According to r2SCAN meta-GGA, Ta3AlC in Cmcm has a bulk modulus of 220 GPa. At the r2SCAN+rVV10 level, TmNi3As2 in Pmmn shows a bulk modulus of 159 GPa. According to r2SCAN+rVV10, Pt$_{2}$Sn$_{3}$ in P6$_{3}$/mmc, no. 194 has a bulk modulus of 126 GPa. According to DFT (PBEsol), HfZr$_{4}$N$_{4}$ in I4/m, no. 87 has a bulk modulus of 228 GPa. At the r2SCAN meta-GGA level, Zr4Al3Ge in Pmm2 shows a bulk modulus of 116 GPa. At the r2SCAN+rVV10 level, Sc4N in C2/c shows a bulk modulus of 78 GPa. According to r2SCAN meta-GGA, NiRh2S4 in Fd-3m has a bulk modulus of 103 GPa. According to r2SCAN+rVV10, GaSbTe$_{2}$ in R3m, no. 160 has a bulk modulus of 26 GPa. According to r2SCAN+rVV10, Cu2CdGeTe4 in I-42m has a bulk modulus of 54 GPa. According to r2SCAN meta-GGA, BaSe2S in P21 has a bulk modulus of 35 GPa. At the DFT (PBEsol) level, Hf$_{5}$MoN$_{6}$ in C2/m, no. 12 shows a bulk modulus of 292 GPa. At the r2SCAN meta-GGA level, GaAlSb$_{2}$ in I-42d, no. 122 shows a bulk modulus of 55 GPa. At the r2SCAN meta-GGA level, WMnMg2O6 in P-1, #2 shows a bulk modulus of 141 GPa. According to r2SCAN meta-GGA, Sc$_{16}$MgAl$_{47}$ in I4/mmm, no. 139 has a bulk modulus of 93 GPa. At the r2SCAN meta-GGA level, La$_{3}$Bi$_{2}$S in P-3m1, no. 164 shows a bulk modulus of 59 GPa. According to r2SCAN+D4, Sb$_{2}$Se in P-3m1, no. 164 has a bulk modulus of 34 GPa.